First-principles data

[binary-encounter-Bethe (BEB) theory on Hartree-Fock orbitals with an ωB97M-V threshold] gaseous SbFBr2, name: dibromofluoroantimony (remark: this method missed its lab check): peak total electron-impact ionization cross section = 12.1 Å²
[binary-encounter-Bethe (BEB) theory on G0W0 levels//ωB97X-D3(BJ)] gaseous LaF, name: lanthanum monofluoride (remark: not checked against measurements; spin-contaminated): peak total electron-impact ionization cross section = 8.76 Å², electron energy at the peak of the ionization cross section = 51 eV
[binary-encounter-Bethe (BEB) theory on G0W0 levels//ωB97X-D3(BJ)] gaseous SiMe(OEt), name: ethoxo(methyl)silicon (remark: this method missed its lab check): peak total electron-impact ionization cross section = 14.4 Å²
[binary-encounter-Bethe (BEB) theory on Hartree-Fock orbitals with an ωB97M-V threshold] gaseous InCl2(AsH3), name: (arsine)dichloroindium (remark: this method missed its lab check): peak total electron-impact ionization cross section = 15.1 Å²
[binary-encounter-Bethe (BEB) theory on G0W0 levels//ωB97X-D3(BJ)] gaseous HfCl3(NSi2H6), name: trichloro(disilylamido)hafnium (remark: not checked against measurements): peak total electron-impact ionization cross section = 24.4 Å², electron energy at the peak of the ionization cross section = 68 eV
[binary-encounter-Bethe (BEB) theory on G0W0 levels//ωB97X-D3(BJ)] gaseous NbCl4(NHMe), name: tetrachloro(methylamido)niobium (remark: not checked against measurements): peak total electron-impact ionization cross section = 23.8 Å², electron energy at the peak of the ionization cross section = 70 eV
[binary-encounter-Bethe (BEB) theory on G0W0 levels//ωB97X-D3(BJ)] gaseous PMe2(NEt2), name: (diethylamino)dimethylphosphine (remark: this method missed its lab check): peak total electron-impact ionization cross section = 24.9 Å²
[binary-encounter-Bethe (BEB) theory on Hartree-Fock orbitals with an ωB97M-V threshold] gaseous ZnEt(tBu), name: (tert-butyl)(ethyl)zinc (remark: this method missed its lab check): peak total electron-impact ionization cross section = 19.4 Å²
[binary-encounter-Bethe (BEB) theory on Hartree-Fock orbitals with an ωB97M-V threshold] gaseous ZnMe(OH), name: hydroxo(methyl)zinc (remark: this method missed its lab check): peak total electron-impact ionization cross section = 7.49 Å²
[binary-encounter-Bethe (BEB) theory on Hartree-Fock orbitals with an ωB97M-V threshold] gaseous Bi(OMe), name: methoxobismuth (remark: this method missed its lab check): peak total electron-impact ionization cross section = 9.13 Å²
[binary-encounter-Bethe (BEB) theory on Hartree-Fock orbitals with an ωB97M-V threshold] gaseous Ga(MeCp), name: (methylcyclopentadienyl)gallium (remark: this method missed its lab check): peak total electron-impact ionization cross section = 16.8 Å²
[binary-encounter-Bethe (BEB) theory on G0W0 levels//ωB97X-D3(BJ)] gaseous TiCl4(OMe2), name: tetrachloro(dimethyl ether)titanium (remark: not checked against measurements): peak total electron-impact ionization cross section = 25.0 Å², electron energy at the peak of the ionization cross section = 73 eV
[binary-encounter-Bethe (BEB) theory on Hartree-Fock orbitals with an ωB97M-V threshold] gaseous GaMe(OSiMe3), name: methyl(trimethylsiloxo)gallium (remark: this method missed its lab check): peak total electron-impact ionization cross section = 19.0 Å²
[binary-encounter-Bethe (BEB) theory on Hartree-Fock orbitals with an ωB97M-V threshold] gaseous GeCl3(NEtMe), name: trichloro(ethylmethylamino)germane (remark: this method missed its lab check): peak total electron-impact ionization cross section = 21.4 Å²
[binary-encounter-Bethe (BEB) theory on G0W0 levels//ωB97X-D3(BJ)] gaseous Ti(NMe2)4, name: tetrakis(dimethylamido)titanium (TDMAT) (remark: not checked against measurements): peak total electron-impact ionization cross section = 40.3 Å², electron energy at the peak of the ionization cross section = 72 eV
[binary-encounter-Bethe (BEB) theory on G0W0 levels//ωB97X-D3(BJ)] gaseous AlH2F, name: fluorodihydridoaluminium (remark: this method missed its lab check): peak total electron-impact ionization cross section = 4.64 Å²
[binary-encounter-Bethe (BEB) theory on Hartree-Fock orbitals with an ωB97M-V threshold] gaseous PbOF, name: fluorooxolead (remark: this method missed its lab check; too low, as an outer core shell is left out): peak total electron-impact ionization cross section = 5.64 Å²
[binary-encounter-Bethe (BEB) theory on Hartree-Fock orbitals with an ωB97M-V threshold] gaseous BF(OH), name: fluoro(hydroxo)boron (remark: this method missed its lab check): peak total electron-impact ionization cross section = 4.25 Å²
[binary-encounter-Bethe (BEB) theory on G0W0 levels//ωB97X-D3(BJ)] gaseous RuCl(CO)4, name: tetracarbonylchlororuthenium (remark: not checked against measurements): peak total electron-impact ionization cross section = 20.8 Å², electron energy at the peak of the ionization cross section = 84 eV
[binary-encounter-Bethe (BEB) theory on G0W0 levels//ωB97X-D3(BJ)] gaseous GaHBr2, name: dibromohydridogallium (remark: this method missed its lab check): peak total electron-impact ionization cross section = 11.6 Å²
[binary-encounter-Bethe (BEB) theory on G0W0 levels//ωB97X-D3(BJ)] gaseous Mo(CNMe), name: (methyl isocyanide)molybdenum (remark: not checked against measurements; a ground state's spin is unsure): peak total electron-impact ionization cross section = 15.3 Å², electron energy at the peak of the ionization cross section = 64 eV
[binary-encounter-Bethe (BEB) theory on G0W0 levels//ωB97X-D3(BJ)] gaseous WCl2Br, name: bromodichlorotungsten (remark: not checked against measurements): peak total electron-impact ionization cross section = 16.5 Å², electron energy at the peak of the ionization cross section = 66 eV
[binary-encounter-Bethe (BEB) theory on Hartree-Fock orbitals with an ωB97M-V threshold] gaseous GeH2Br, name: bromogermyl radical (remark: this method missed its lab check): peak total electron-impact ionization cross section = 8.47 Å²
[binary-encounter-Bethe (BEB) theory on G0W0 levels//ωB97X-D3(BJ)] gaseous ZnCl(Me-amd), name: chloro(N,N'-dimethylacetamidinato)zinc (remark: this method missed its lab check): peak total electron-impact ionization cross section = 20.9 Å²